amorphous InGaZnO4, O atom (bonded to 1 In, 1 Ga and 2 Zn; 3.40 Å from the defect) at an O vacancy (charge +2; the missing O was bonded to 3 In; nearest metals In at 2.1 Å, In at 2.2 Å, In at 2.2 Å, Zn at 3.0 Å and In at 3.2 Å) / LAK on r2SCAN geometries (remark: such values missed their lab check; a learned potential made the glass) / ¹⁷O C_Q: 2.30 MHz
dimethylaluminum chloride on clean GaAs(110), non-dissociative adsorption, θ = 0.74 nm⁻² / r2SCAN+rVV10 / net Bader charge of the adsorbate: 0.04 e / adsorption-induced vacuum level shift: 0.01 eV
alpha-Al2O3 (R-3c, #167), vacant O site, charge -2, atom: O with 3 Al at 1.74 to 1.83 Å, 2.9 Å from the defect / r2SCAN ΔSCF (remark: such values missed their lab check) / binding-energy shift of the O 1s photoemission peak from its position in the defect-free material: -2.20 eV / O 1s BE shift due to initial-state effects, relative to the perfect lattice: -1.98 eV / core-hole screening component of the oxygen 1s XPS chemical shift vs. the defect-free crystal: -0.22 eV
wurtzite GaN with Mg on 25% of the cation sites and Si on 25% of the cation sites, stress-free, one quasi-random Ga24Mg12Si12N48 cell / r2SCAN+rVV10 / effective coordination number (ECN) of N: 3.5 / mean bond length at N sites: 1.884 Å
bare Mo(110), H2 adsorbed on a full inhibitor layer of methoxytrimethylsilane (bound by SiMe3(OMe) → SiC4H11O* + ½ H2; 2.6 per nm²), 1.54 nm² cell, gas at 10 Pa / transition-state theory on optB88-vdW//r2SCAN+rVV10 (remark: r2SCAN+rVV10 missed its lab check on layers' densities and losses; the adsorbed molecule has a nearly broken bond) / base-10 logarithm of the equilibrium fractional coverage of the intact adsorbate at 250 °C, without reactions: -6.4
a-SiO2 (4.1 OH/nm²), reaction O-H* + RuO4 → O-RuO3(OH)*, 1.45 nm² supercell, gas pressure 10 Pa / transition-state theory on HSE06-D3(BJ)//r2SCAN+rVV10 (remark: r2SCAN+rVV10 missed its lab check on sticking probabilities; its electronic state is in doubt; one patch of a glass that a learned potential made; the slab has a lower form) / log10(k_−1/s⁻¹) for the reverse step at 250 °C: 11.7
hexagonal MoP (P-6m2, #187), Ru diffusion via vacancies, occupying the P lattice site, associated with a missing P atom / RPBE on r2SCAN geometries (remark: not checked against measurements; the host rearranges differently round the pair and the lone vacancy) / vacancy–solute binding energy, positive for attraction: 0.97 eV
elementary step *SiCl3OC(CH3)(CHC(CH3)(O)) → *SiCl2OC(CH3)(CHC(CH3)(O)) + *Cl on the Si termination of IrSi(011) (cell axes b < a < c) / harmonic transition-state theory on r2SCAN+rVV10//rev-vdW-DF2 (remark: the same calculation in rev-vdW-DF2 missed its lab check on barriers) / log10 of the reverse rate constant in s⁻¹ at 300 °C, per site at unit coverages: -7.4 / log10 of the reactive sticking coefficient at 300 °C: 0.0
clean strained Si(001)-(2×1), ε∥ = +1.5%, reaction As (adatom) + Si (top layer) → As (top layer) + Si (adatom) (an adatom's exchange into the top layer), surface cell area 2.44 nm² / r2SCAN+rVV10 (remark: not checked against measurements; a bare dimer is flat rather than buckled in some state; on this stretched face a flat dimer may be lower) / energy of reaction: -0.35 eV
the gas-phase reaction SiCl3N(C(CH3)(NCH(CH3)2))(CH(CH3)2) → CH3CH(CH3)NC(CH3)NC(CH3)CH3 + SiHCl3 / rev-vdW-DF2//PBE0-D3(BJ) (remark: not checked against measurements) / ΔH_298K of reaction: 150.1 kJ mol⁻¹
amorphous HfO2 with 6.7 OH per nm², reaction O-H* + HfI4 → O-HfI3* + HI, 1.19 nm² cell / rev-vdW-DF2//r2SCAN+rVV10 (remark: r2SCAN+rVV10 missed its lab check on barriers; one patch of a glass that a learned potential made) / activation barrier from the adsorbed state: 0.67 eV / apparent barrier (transition state vs. separated reactants): -1.73 eV
CuCl* → Cu* + Cl* on Cu(111) / harmonic transition-state theory on rev-vdW-DF2 (remark: this method missed its lab check on barriers; it probably has a faster way to split) / base-10 logarithm of the forward reaction rate constant in s⁻¹ at 200 °C: 10.5 / base-10 logarithm of the forward reaction rate constant in s⁻¹ at 300 °C: 10.9 / base-10 logarithm of the forward reaction rate constant in s⁻¹ at 400 °C: 11.1 / log10 of the reverse rate constant in s⁻¹ at 300 °C, per site at unit coverages: 11.4 / log10 of the reactive sticking coefficient at 300 °C: 0.0
AlN(0001) with 3/4 ML NH2 and 1/4 ML NH3 on the top-layer Al atoms, reaction N-H* + Hf(MeCp)2Me(OMe) → N-Hf(MeCp)2Me* + MeOH (with that N pulled off the surface, so that the unit has no bond to the surface; Hf(MeCp)2Me(OMe) = methoxo(methyl)bis(methylcyclopentadienyl)hafnium), 1.00 nm² supercell, gas pressure 10 Pa / transition-state theory on optB88-vdW//r2SCAN+rVV10 (remark: r2SCAN+rVV10 missed its lab check on sticking probabilities; a higher saddle may lie on the way; a product has no bond to the surface, and might desorb; the polar slab has an unscreened field; with estimated vibrations) / log10(r_net / s⁻¹) per site at 150 °C, competing reactions neglected: -17.3 / log10(r_net / s⁻¹) per site at 250 °C, competing reactions neglected: -14.3 / log10(r_net / s⁻¹) per site at 350 °C, competing reactions neglected: -12.3 / log10(r_net / s⁻¹) per site at 450 °C, competing reactions neglected: -10.8
an extra Li atom in amorphous In2O3, Fermi level at mid-gap / PBEsol on r2SCAN geometries (remark: not checked against measurements; a learned potential made the glass) / preferred charge state: 1 e
the reaction Al(CH3)2ClI* → Al(CH3)ClI* + CH3* on Al-terminated Al3Ta(110) / optB88-vdW//rev-vdW-DF2 (remark: this method puts whole depositions too far uphill) / ΔrE for separately adsorbed species: -0.31 eV
pristine W(110), surface W atom (bonded to 10 W, and to O and Cl of the adsorbate; 0.1 Å above the adsorbate-free surface's top heavy atom) beside intact adsorbed MoO2Cl2, θ = 0.88 nm⁻² / PBEsol ΔSCF on r2SCAN+rVV10 geometries (remark: its lab check passed, but had no case like this; partly dissociated, with a bond stretched by over 18%; at best metastable, as a reacted form is lower) / tungsten 4f7/2 electron binding energy below the Fermi level after calibration against a single experimental peak: 31.67 eV / EB(W 4f7/2) − EB(substrate W 4f7/2): 0.28 eV